DFT results

F6MgSrZn [P312, #149], +0.5% biaxial strain in the (0001) plane by GGA-PBEsol → theoretical band gap 5.27 eV
CuFe2Nb3 [P4/mmm, #123] by MS-PBEl → theoretical band gap 0.00 eV
Au2GeSe3 [Cmc2_1, #36], +0.75% biaxial strain in the (100) plane by r²SCAN+D3(BJ) → theoretical band gap 1.01 eV
CsCuSe3U [Cmcm, #63], +1.5% biaxial strain in the (100) plane, other dimensions held by GGA-PBEsol → theoretical band gap 0.00 eV